TaPd3 intermetallic in No. 194 by r2SCAN meta-GGA → ρ_calc 13.64 g/cm^3, avg. NN distance rNN 2.732 Å, lattice parameter a 5.503 Å, lattice parameter c 4.643 Å, average distance from Ta to its 12 nearest neighbors 2.778 Å
Mg6PtGa2 intermetallic in No. 189 by GGA-PBEsol → heat of formation -0.33 eV atom⁻¹
TiNbGa6 intermetallic in No. 123, Pb_Ga defect (next to 8 Ga and 4 Nb), 1-in-24 replacement by HSE06 hybrid DFT (remark: doubtful: it includes the strain energy of another functional's geometry) → substitutional energy 2.35 eV
scandium nickel carbide (ScNiC2), (100) slab, roughly 8 Å in thickness, outermost Ni sites occupied by Co by GGA-PBEsol → vacuum work function 3.93 eV
barium strontium rhodium oxide (BaSr2RhO5) in No. 71, (010)-oriented surface, 5.9 Å thick film by optPBE-vdW (remark: doubtful: it includes the strain energy of another functional's geometry) → surface formation energy 1.45 J m⁻²
Ti2Ni3Cu3 in R32, neutral B interstitial, 32-atom cell by HSE06 hybrid DFT → density of states N(E) averaged over approximately EF ± 0.4 eV 0.285 states/eV per atom
gadolinium copper sulfide (GdCuS2) in No. 14 by GGA-PBEsol → largest local magnetic moment (spin contribution) 6.912 μ_B
yttrium(III) selenide (Y2Se3) in No. 167, (10-11)-oriented surface, 8.8 Å thick film by r2SCAN+rVV10 → electron affinity (EA) 4.30 eV
Li5NBr2 in No. 71, Cl_Br defect, 1-in-8 replacement by HSE06 hybrid DFT → theoretical maximum gap around the Fermi energy 3.320 eV, theoretical E_LUMO − E_HOMO 3.320 eV
strontium lanthanum aluminum germanide (Sr2LaAl2Ge4) in No. 12 by r2SCAN meta-GGA → volume per atom 23.9 Å³/atom
L12 Ni3Ge in No. 221, Zn_Ge defect, 1-in-8 replacement by HSE06 hybrid DFT → substitutional energy 1.15 eV
titanium chromium carbide (TiCrC) in No. 189 by BLYP → density of states N(E) averaged over approximately EF ± 0.4 eV 0.649 states/eV per atom, degree of spin polarisation around EF -29.59 %, largest local magnetic moment (spin contribution) 1.035 μ_B
nickel dicyanamide (NiC4N6) in No. 136, Sb_Ni defect, 1-in-4 replacement by GGA-PBEsol → net spin magnetisation per cell 5 μ_B, largest local magnetic moment (spin contribution) 1.479 μ_B
CrFeIr6 intermetallic in No. 51 by r2SCAN meta-GGA (remark: not the ground state) → heat of formation -0.15 eV atom⁻¹
NiAs-type aluminum phosphide in No. 194, Si_P defect, with 6.25% silicon by HISS → density of states N(E) averaged over approximately EF ± 0.4 eV 0.111 states/eV per atom
Ta2CN in No. 164 by GGA-PBEsol → density of states N(E) averaged over approximately EF ± 0.4 eV 0.439 states/eV per atom
MgCd2Zn3S6 in P31m by DFT-LDA (remark: doubtful: it includes the strain energy of another functional's geometry) → heat of formation -0.90 eV atom⁻¹
titanium antimonide (Ti5Sb3) in No. 140, (101)-oriented surface, 9.6 Å thick film by DFT-LDA → theoretical E_gap 0.00 eV
CaMg5La2 intermetallic in No. 12, V_La^{0} defect, relative to the pure elements, supercell of 32 atoms by optB88-vdW (remark: doubtful: it includes the strain energy of another functional's geometry) → defect formation enthalpy ΔHf 1.59 eV
WMo3S2Te6 in Pmm2, neutral S-on-Te antisite (site 2 of 3), 24-atom cell, from the pure elements by r2SCAN meta-GGA (remark: doubtful: it includes the strain energy of another functional's geometry) → defect formation enthalpy ΔHf -0.85 eV
RbLi2AcBi2 intermetallic in No. 164, (11-20)-oriented surface, 9.8 Å thick film by HSE06 hybrid DFT → surface formation energy 0.50 J m⁻²
magnesium yttrium nitride (MgY2N) in No. 194, Ni_Mg defect, 1-in-8 replacement by r2SCAN meta-GGA → density of states N(E) averaged over approximately EF ± 0.4 eV 0.782 states/eV per atom
Bi2Te2Se in P21/m, (010) surface, 6.5 Å film by r2SCAN meta-GGA (remark: doubtful: the cell's symmetry or starting geometry may have kept it from a lower structure) → electron affinity (EA) 4.63 eV
Ra2LuSbO6 in No. 225, Lu_i^{0} defect, 30-site supercell by r2SCANh (remark: doubtful) → net spin magnetisation per cell 1 μ_B
Ag2Cu2TiS4 in I-42m, Al substituting for Ti, 1 in 4 by GGA-PBEsol (remark: doubtful) → net spin magnetisation per cell 0.248 μ_B, largest local magnetic moment (spin contribution) 0.022 μ_B
lutetium oxide (LuO2) in No. 12, Ti_Lu defect, 1-in-8 replacement by HSE06 hybrid DFT (remark: doubtful: it includes the strain energy of another functional's geometry) → substitutional energy 3.20 eV
ordered Ba2.5Sr0.5Zn3Ga in No. 1, far configuration by HISS (remark: doubtful: it includes the strain energy of another functional's geometry) → pair binding energy (negative = bound) 0.050 eV
sodium aluminum selenide (NaAlSe2) in No. 12 by r2SCAN meta-GGA → theoretical maximum gap around the Fermi energy 3.260 eV, theoretical E_LUMO − E_HOMO 3.260 eV
ScBiSe in P4/nmm, (110) surface, 10.8 Å film by HSE06 hybrid DFT → theoretical E_gap 0.00 eV
ordered Hg0.5Zn0.5S0.75Te0.25 in No. 156, (11-20)-oriented surface, 10.1 Å thick film by r2SCAN+D4 → theoretical E_gap 1.00 eV
ordered Cd0.75Zn0.25S in No. 8 by PBE0 → theoretical E_gap 2.97 eV
KMgAsO4 in No. 5 by r2SCAN meta-GGA → volume per atom 17.6 Å³/atom